DFT results

## cesium bismuth fluoride (CsBi$_2$F$_7$), (100)-oriented film, thickness t ≈ 7 Å (ordered-cell indices)
DFT (LDA) results
E$_{vac}$ − E$_{CBM}$: 3.21 eV